crystal & space group & theory & span between the two doping limits [eV] \\
\hline
cubic Li3NbSe4 (lithium niobium selenide) & P-43m, no. 215 & derived from HSE06, and from the study of doping limits (r²SCAN+rVV10, against HSE06's band edges) & 1.52 \\
rhombohedral NaInI2 (sodium indium iodide) & R-3m, no. 166 & derived from HSE06, and from the study of doping limits (r²SCAN+rVV10, against HSE06's band edges) & 0.77 \\